When the point defect Cr_{Zr} in monoclinic ZrO2 (charge -2, spin 2, about C1 symmetry, nucleus: Zr with 7 O at 2.05 to 2.32 Å, 3.52 Å from the atom with the most spin) is calculated with HSE06 (remark: hardly checked against measurements for such a metal; the isotropic part is numerically unsure by about 3 MHz; the isotropic part lacks core polarization), the isotropic component of the ⁹¹Zr hyperfine tensor is -0.92 MHz.